DFT results

Task: estimate the DFT-PBEsol result for ThCoSn4 (space group Cmcm) (lattice parameters set to ThCoGa4 values).
Answer: calculated bandgap 0.0 eV

Q: What does HSEsol give for a sheet of WMoSe2Te2?
A: The calculated bandgap is 1.7 eV.

Task: estimate the PBE+D3(BJ) result for Sn2P (space group I41/amd).
Answer: mean atomic volume 23 Å³ per atom

Task: estimate the PET-OMat-S (machine-learned potential) result for Hf3W3CN5 (space group P3m1).
Answer: B0 293 GPa